Simulation summary

crystal	symmetry	case	method	remark	surface energy [J/m2]
HfZrO4	Pc	(010) surface, 5.0 Å film	DFT-LDA	doubtful: it includes the strain energy of another functional's geometry	2.0